Computed values

TaNb6Pt (Pm-3, No. 200)
functional: DFT-r2SCAN
nearest neighbours (Nb–Nb): 2.61 Å
nearest neighbours (Nb–Pt): 2.92 Å
nearest neighbours (Ta–Nb): 2.92 Å